DFT results

[mBEEF] CuCoLa2Mg (space group P4/mmm), on the lattice of MgLa2CoAg: DOS near EF (about ±0.2 eV) = 0.642 states/eV per atom, maximum local spin moment = 0.000 μB
[DFT-PBEsol] Al2W5C3 (space group R-3m), -4.5% biaxial strain in the (11-20) plane: V/N = 12.1 Å^3/atom
[MS0] Mg4SSe3 (space group Pmn21): calculated Eg = 3.83 eV
[DFT-r2SCAN] AuZrF6 (space group Fm-3m): heat of formation = -2.74 eV per atom
[MVS] In2PdLaSi (space group I4mm): DOS near EF (about ±0.2 eV) = 0.271 states/eV per atom
[DFT-r2SCAN] Al3Mo2 (space group I4/mmm): second-order elastic constant C44 = 99.06 GPa, VRH Poisson's ratio = 0.300
[rSCAN] NiMo2 (space group I4/mcm): DOS near EF (about ±0.2 eV) = 1.002 states/eV per atom
[DFT (LDA)] Pb2Ag2Sr (space group P4/nmm) (remark: doubtful): DOS near EF (about ±0.2 eV) = 0.493 states/eV per atom
[HSE06@PBE] Sn2PbBaO6 (space group P4/mmm): calculated Eg = 2.85 eV
[PET-MAD-S 1.6 (machine-learned potential)] α-yttrium dicarbide, +1.8% shear strain between [100] and [001]: E_strained − E_unstrained = 0.119 meV atom⁻¹, shearing stress (τ) = 0.199 GPa
[DFT-HSE06] Zr2O (space group P-3m1), on the lattice of Ti2O: calculated Eg = 0.00 eV
[DFT-r2SCAN] Pd2PtMn (space group P4/mmm): heat of formation = -0.43 eV per atom
[DFT-HSE06] Ni2TiW5 (space group P-4m2): heat of formation = 0.19 eV per atom
[DFT-HSE06] Ti8W (space group I4/mmm), on the lattice of V8W: calculated Eg = 0.00 eV
[mBEEF] Cs2GeCl5Br (space group I4mm): V/N = 33.3 Å^3/atom
[DFT-PBEsol] GaAg5As (space group P4/mmm): heat of formation = 0.06 eV per atom